Crystal  Space group  Case  Theory  Result
(103)-oriented tetragonal WSi2 surface  No. 139  -  DFT (PBEsol)  specific surface energy 2.7 J m⁻²
CuZn2InSe4  No. 82  -  r²SCAN+rVV10  mass density 5.57 g/cc; energy above the convex hull of competing phases 5 meV/atom; crystal binding energy relative to isolated atoms 3.30 eV/atom
ScTeSe  No. 2  -  r²SCAN+rVV10  cell volume per atom 26 A^3/atom
ordered Hf0.5Ti0.5C  No. 166  -  r²SCAN, from the Fermi surface  ⟨ωp⟩ 3.79 eV
ZnN2H4Te  No. 4  scheme: MBD-FI, parts: layers  HSE06 without dispersion (on r²SCAN+rVV10's structures)  exfoliation energy per unit area from dispersion-uncorrected HSE06 7.9 meV/Å²
thortveitite-type Cd2As2O7  -  -  r²SCAN+rVV10  electron density-of-states effective mass 0.30 m_e; hole density-of-states effective mass 2.74 m_e; smallest vertical gap to the next band up among states near the conduction band edge 4.31 eV; electron effective mass in the lightest direction 0.30 m_e; largest principal value of the conduction-band effective mass tensor 0.32 m_e; energy of the lowest opposite-spin conduction state above the conduction band minimum 0.00 eV
Ba2MnSe3  No. 62  -  r²SCAN+rVV10  mass density 5.22 g/cc; energy above the convex hull of competing phases -36 meV/atom; crystal binding energy relative to isolated atoms 4.61 eV/atom
U2ScNi9  No. 160  -  r2SCAN meta-GGA  magnetization M 0.0 Bohr magnetons per atom
Gd(OH)S  No. 62  -  r2SCAN meta-GGA  maximum local magnetic moment 6.88 μ_B; volume magnetization μ0M 0.00 T; magnetic energy difference ΔE = E_other − EFM (lowest-energy other order) -2 meV per magnetic atom
Mg2GaPN4  No. 31  -  r²SCAN+rVV10  modulus of elasticity in shear 89 GPa; modulus of elasticity 229 GPa
Sc3SiTe2  No. 12  -  r2SCAN meta-GGA  E_form -1.2 eV/atom
Nb2Fe3Al  No. 194  -  r2SCAN meta-GGA  magnetization M 0.0 Bohr magnetons per atom